Computed values

formula & case & functional & remark & result \\
\hline
clean (111) surface of platinum & one impact of a neutral 6.8 eV Xe atom, incident at 30° from the normal, on a line that passes 0.53 Å from Pt at the top and 0.58 Å from Pt 2.3 Å below the top, slab at 0 K, depths below the host's highest atom, negative above it & r²SCAN molecular dynamics & one trajectory, not a mean & E$_{kin}$ of the slab at 364.2 fs 2.40 eV \\
bare monoclinic HfO2(-111) & one impact of a neutral 25 eV Cl atom, incident along the normal, aimed at a point 0.1 Å from the highest Hf atom, on a line that passes 1.69 Å from O at the top and 0.10 Å from Hf 0.9 Å below the top, slab at 0 K, depths below the host's highest atom, negative above it & r²SCAN molecular dynamics & one trajectory, not a mean & E$_{kin}$ of the slab at 0.8 fs 0.00 eV; E$_{kin}$ of the slab at 6.2 fs 0.00 eV; E$_{kin}$ of the slab at 11.5 fs 0.01 eV; E$_{kin}$ of the slab at 16.8 fs 0.04 eV; E$_{kin}$ of the slab at 22.3 fs 0.18 eV; E$_{kin}$ of the slab at 28.5 fs 4.23 eV \\
graphite(0001) & one impact of a neutral 5 eV Ar atom, incident at 60° from the normal, on a line that passes 1.62 Å from C at the top and 0.99 Å from C at the top, slab at 0 K, depths below the host's highest atom, negative above it & r²SCAN molecular dynamics & the total energy wasn't well conserved; one trajectory, not a mean & E$_{kin}$ of the slab at 1.3 fs 0.00 eV; E$_{kin}$ of the slab at 15.6 fs 0.01 eV; E$_{kin}$ of the slab at 28.6 fs 0.03 eV; E$_{kin}$ of the slab at 41.6 fs 0.08 eV; E$_{kin}$ of the slab at 57.2 fs 0.30 eV; E$_{kin}$ of the slab at 72.8 fs 0.48 eV \\
bare W(110) & one impact of a neutral 15 eV Ar atom, incident along the normal, aimed at a point 0.1 Å from the middle of the widest gap between the top atoms, on a line that passes 1.57 Å from W at the top and 1.73 Å from W at the top, slab at 0 K, depths below the host's highest atom, negative above it & r²SCAN molecular dynamics & one trajectory, not a mean & E$_{kin}$ of the slab at 1.3 fs 0.00 eV; E$_{kin}$ of the slab at 8.9 fs 0.00 eV; E$_{kin}$ of the slab at 16.6 fs 0.00 eV; E$_{kin}$ of the slab at 24.5 fs 0.01 eV; E$_{kin}$ of the slab at 33 fs 0.08 eV; E$_{kin}$ of the slab at 44.5 fs 1.42 eV \\
Br-passivated 2×1 Si(100) surface with each dimer atom capped by a single Br & one impact of a neutral 25 eV Ar atom, incident along the normal, aimed at a point 0.1 Å from the highest Si atom, on a line that passes 0.77 Å from Br 2.1 Å above the top and 0.10 Å from Si at the top, slab at 0 K, depths below the host's highest atom, negative above it & r²SCAN molecular dynamics & one trajectory, not a mean & E$_{kin}$ of the slab at 150.3 fs 8.54 eV; E$_{kin}$ of the slab at 570.3 fs 4.38 eV \\